Calculated properties

PBEsol+DMFT at 600 K predicts that Cs2NaTiBr6 (Fm-3m) (double counting: following, kelvin: 600) has a magnetic ions' share of the states at the poorer edge of the gap by DMFT, taken as 0 if there is no gap or a wide band sets it of 86 %.
a study of an altermagnet's splitting in HSE06 (with r2SCAN+rVV10's k-mesh correction) predicts that CuFeO(AsO4) (C2/c) has a mean altermagnetic splitting in HSE06 of 0.093 eV.
r2SCAN+U+rVV10 gives MnAs2O6 (P-31m) a largest atomic moment of 4.32 μB, a magnetisation of 0.00 T and a lead of parallel spins over the best other order of -5 meV per magnetic atom.
r²SCAN predicts that Cs4BSe2I3 (P-62m) (treated as non-magnetic) has a volume of 50 Å³/atom.